DFT results

Within optB88-vdW//r2SCAN+rVV10, MoCl5 adsorbed on a full inhibitor layer of CF3COOH (bound by CF3COOH + OH* → C2O2F3* + H2O; 3.4 per nm²) on non-crystalline SiO2 with 4.1 surface OH groups per square nanometer (1.45 nm² cell) (remark: not checked against measurements; one patch of a glass that a learned potential made; the slab has a lower form) is found to have an energy of molecular adsorption, with negative values meaning bound of -0.75 eV.